{"formula": "orthorhombic Ba2LaMnTe5", "sg": "Cmc2_1", "xc": "HSE06", "calculated minimum vertical gap between the valence and conduction bands [eV]": 0.74, "calculated fundamental gap including spin–orbit effects [eV]": 0.65}